Compound, Symmetry, System, Theory, Remark, Result, lab value
FeSi-type RuSi, P213, -, r2SCAN+rVV10, -, formation energy -0.67 eV/atom, "RuSi (phase not stated): formation enthalpy = -67 kJ/mol, or -0.347 eV/atom (298 K)"
3R-Lu2CCl2, -, -, HSE06, -, calculated least direct gap 1.85 eV; calculated band gap with spin-orbit coupling 1.68 eV, -
mercury cadmium oxide HgCd2O3, "R-3m, #166", interstitial nickel atom (Ni(i)), r²SCAN, -, volume that one added Ni atom takes up 15.2 Å³; change of the cell's net moment with one Ni atom added 1.02 μB, -
vanadium germanide V11Ge8, "Pnma, #62", (100) surface plane, "PET-MAD, on structures that it relaxed and DFT didn't", "on (100), next to V", "barrier to splitting adsorbed H2S by a learned potential, which relaxed the structures 0.07 eV; transition-state energy for splitting H2S by a learned potential, which relaxed the structures -1.08 eV; energy of H2S's fragments side by side by a learned potential, which relaxed the structures -2.52 eV", -
SrTiSi2O7, "P21/c, #14", -, r2SCAN+rVV10, -, volume 12.2 Å³/atom, -
ordered Sb2Se1.5S1.5, "Pmc21, #26", chromium-on-antimony substitution (Cr(Sb)), the study of a defect in HSE06 (with r2SCAN+rVV10's lattice and size correction), -, "defect's acceptor level by HSE06, above the valence-band top 0.92 eV; defect's deepest level by HSE06, from the nearer band edge 0.59 eV", -
Fe-Co-Sn compound Fe2CoSn3, "Cmmm, #65", "double counting: fixed, kelvin: 600", "r2SCAN+DMFT at 600 K with a fixed double counting, paramagnetic", -, paramagnet's gap by DMFT 0.0 eV; paramagnet's largest lasting local moment along one axis by DMFT 1.50 μB, -
Gd-Hg compound GdHg3, "P63/mmc, #194", (10-10) surface plane, r²SCAN, -, work function 3.89 eV, -
Ti-Mn-Rh compound Ti3Mn2Rh, "P4/mmm, #123", (103) surface plane, r²SCAN, -, work function 4.40 eV, -
Ti2Si2O7, "C2/m, #12", -, r2SCAN+U, -, free energy of adsorbed OH -0.29 eV; overpotential of oxygen evolution 1.40 V; free energy of the step from OH to O 0.66 eV, -
ScGe3, Cmcm, -, r²SCAN, -, magnetic moment 0.00 μB/atom, -
monoclinic Y2O3, -, -, DD-r2SCANH with spin-orbit coupling, -, excess of the least direct gap over the band gap by DD-r2SCANH 0.21 eV, -